First-principles data

We ran HSE06 hybrid DFT on Ge3O5(OH)2 (space group C2) and found that its calculated smallest direct band-gap energy E_g,dir is 4.35 eV. We ran r2SCAN+rVV10 on Na2Sn3ON2 (space group Cm) and found that its rigidity modulus is 23 GPa and its Young's modulus E is 61 GPa. We ran DFT (PBEsol) on B4TaW3 (space group No. 6) and found that its volumetric mass density is 15.37 g cm⁻³, its energy relative to competing phases is 21 meV/atom and its DOS at E_F is 0.38 per eV per atom. We ran r2SCAN meta-GGA on CsTiTaO5 (space group Pnma) (elements: metals) and found that its formation energy of the most stable exchange antisite pair is 0.26 eV. When AlPtSn (space group No. 216) is calculated with DFT (PBEsol), the E_f is -0.7 eV atom⁻¹. When C4CoSc3 (space group No. 71) is calculated with r2SCAN meta-GGA, the magnetic moment per atom is 0.0 μB per atom. When CaCo4Cu3O12 (space group No. 204) is calculated with r2SCAN meta-GGA, the rigidity modulus is 112 GPa and the Young's modulus E is 289 GPa. We ran r2SCAN meta-GGA on the HfO3Tl2 (102) surface (space group No. 62) and found that its surface energy per unit area is 0.3 J/m^2. We ran r2SCAN meta-GGA on CdCuGeLiS4 (space group No. 33) and found that its magnetic moment per atom is 0.0 μB per atom. When Zr12Sn2WTcO32 (space group Fmm2) is calculated with r2SCAN meta-GGA, the volumetric mass density is 6.56 g cm⁻³, the energy relative to competing phases is 105 meV/atom and the cohesive energy is 6.93 eV atom⁻¹. We ran r2SCAN meta-GGA on the (10-11) surface of ScTi6Ru7 (space group R-3) and found that its work function Φ is 3.6 eV. When Bi2Hg2Pt3 (space group No. 63) is calculated with r2SCAN meta-GGA, the calculated band gap E_g is 0.0 eV.